Computed values

crystal, space group, case, theory, remark, result, expt.
tetragonal CaAg2GeSi, I4mm, "neutral Ge(Si), supercell of 25 atoms", r2SCAN+SOC, -, DOS near EF (about ±0.4 eV) 0.295 states/eV per atom, -
monoclinic NbMoS2Se2, Pm, -, r2SCAN+rVV10, -, cell length a 5.752 Å; b-axis length 3.315 Å; unit-cell edge length c 12.70 Å, -
Co2Pt2NiAl, -, "(010)-cut slab, approximately 7 Å thick, indexed in the ordered unit cell, with Cu on the outermost Al sites", HISS, -, computed Eg 0.00 eV, -
hexagonal Ti3AlC2 (titanium aluminum carbide 312), P6_3/mmc, "Au(Al), sublattice concentration 1/8", HSE12s, -, DOS near EF (about ±0.4 eV) 0.262 states/eV per atom, -
L12 FePd3, -, "(311) face, 3.5 Å thick film", HSE03, doubtful: it includes the strain energy of another functional's geometry, surface energy σ 1.63 J/m2, -
Hf2Nb3TiC6, C2/m, "(100) surface, 14.3 Å film", GGA-PBEsol, -, surface energy σ 3.68 J/m2, -
ZrSn2S2Se4, -, two-dimensional crystal, GGA-PBEsol, -, computed maximum bandgap in the neighbourhood of the Fermi energy 0.313 eV; computed energy of the lowest unoccupied state relative to the highest occupied state 0.313 eV, -
fluorite cerium dioxide, -, -, HISS, -, computed Eg 4.28 eV, band gap = 3.2 eV (bulk)
tetragonal La9Ga4, I4/m, "(101) face, 9.3 Å thick film", BEEF-vdW, -, DOS near EF (about ±0.2 eV) 1.281 states/eV per atom, -
tetragonal MgAc2O4, I4/mmm, "(100) face, 7.9 Å thick film", r²SCAN, -, surface energy σ 1.10 J/m2, -
trigonal YF3 (yttrium fluoride), P-3c1, "(0001) face, 3.5 Å thick film", AM05, doubtful: it includes the strain energy of another functional's geometry, surface energy σ 0.49 J/m2, -
orthorhombic Ba2IrPdIn4, Amm2, "(010) face, 4.5 Å thick film", r²SCAN, -, surface energy σ 0.84 J/m2, -
monoclinic Sn3Ge7Si2, C2, -, HISS, -, DOS near EF (about ±0.4 eV) 0.009 states/eV per atom, -
BaPd3O4, Pm-3n, -, MACE-MPA-0 (machine-learned potential), -, bulk modulus 141 GPa, -
triclinic HgPF6Br, P1, "two-dimensional crystal, 2 layers thick", HSE12+SOC, -, computed minimum vertical band gap 1.492 eV, -
tetragonal SrMgPt2Zn, I-4m2, -, r²SCAN, -, cell length a 4.189 Å; unit-cell edge length c 11.66 Å, -
trigonal Ti2Ni3Cu, P-3m1, -, LDA, -, DOS near EF (about ±0.4 eV) 0.884 states/eV per atom, -
orthorhombic ScMnAlS4, Imma, "neutral Sc(Mn), supercell of 28 atoms", HSEsol, "doubtful: the moment doesn't fit the electron count, so bands are partly filled on this k-mesh", computed maximum bandgap in the neighbourhood of the Fermi energy 0.672 eV; computed energy of the lowest unoccupied state relative to the highest occupied state 0.000 eV; M_tot per cell 4.5 μB; maximum site-projected spin moment 4.507 μB, -
rhombohedral Ba2BiI, R-3m, "(11-20) face, 12.6 Å thick film", HISS, -, computed Eg 1.22 eV, -
Mo4AsP7, P1, -, HSE, doubtful: it includes the strain energy of another functional's geometry, formation energy referenced to the Cmc21 phases of MoP2 and MoAs2 -0.351 meV per atom, -
tetragonal ZrPd5Zn4, P4/mmm, "In(Zn) (site 2 of 2), sublattice concentration 1/16", PET-OMAD-S (machine-learned potential), -, ΔE_sub 0.33 eV, -
hexagonal Pd3Ni, P6_3/mmc, -, r²SCAN, -, V/N 14.1 Å³ per atom, -
monoclinic In2Al2N3Sb, Pm, -, HSE, -, DOS near EF (about ±0.4 eV) 0.110 states/eV per atom, -
cubic Cu7Sn, Fm-3m, -, HSE, doubtful, DOS near EF (about ±0.4 eV) 0.229 states/eV per atom, -
rhombohedral BaRhPd2Ga4, R-3m, "neutral Ba(i), 32-atom simulation cell, with respect to the elemental phases", GGA-PBEsol, -, formation enthalpy 3.02 eV, -
orthorhombic ZrTiMo2Si4, Pmm2, "neutral V(Ti), supercell of 32 atoms", r²SCAN, -, average outward displacement of the defect's nearest neighbors -0.041 Å; largest displacement of a host atom 0.335 Å, -
hexagonal Ti4CrAlC2, P-6m2, "Mg(Ti) (site 1 of 2), x_Mg = 25%", HSE, doubtful: the cell isn't fully relaxed, DOS near EF (about ±0.4 eV) 0.425 states/eV per atom; spin polarization near the Fermi level 7.50 %; M_tot per cell 4.004 μB; maximum site-projected spin moment 4.259 μB, -
Au4Ag2Cd3, C2/m, -, GGA-PBEsol, -, V/N 17.7 Å³ per atom, -
tetragonal Pt4NiCu4, I4/mmm, "(001) face, 7.3 Å thick film", r²SCAN, -, surface energy σ 1.99 J/m2, -
cubic IrPtSi, F-43m, "(110) face, 11.9 Å thick film", GGA-PBEsol, -, surface energy σ 2.31 J/m2, -
tetragonal ordered SnS0.2Se0.8, I4/mmm, "(001) face, 14.8 Å thick film", PET-MAD-S 1.6 (machine-learned potential), -, surface energy σ 0.24 J/m2, -
TiSi2-type titanium digermanide, -, "(010) face, 4.3 Å thick film", LDA, -, surface energy σ 1.77 J/m2, -